Simulation summary

With r2SCAN+rVV10, we obtain for diarsenic triselenide in #2 an energy of formation of -0.12 eV per atom. In experiments on As2Se3 (monoclinic, P21/c), the formation enthalpy is -102.5 kJ/mol, or -0.2125 eV/atom (298.15 K).